Formula & Space group & Case & Theory & Remark & a$_{iso}$(¹¹⁹Sn) [MHz] & A$_{dip}$(¹¹⁹Sn) (A∥ = A$_{iso}$ + 2A_dip) [MHz] \\
\hline
rutile SnO2 & P42/mnm & Al on Sn's site next to Nb on Sn's site, charge +1, spin 1/2, about Cs symmetry, nucleus: Sn with 6 O at 2.03 to 2.25 Å, 2.25 Å from the atom with the most spin & PBEsol on HSE06 geometries & the isotropic part lacks core polarization & 128 & 3.85 \\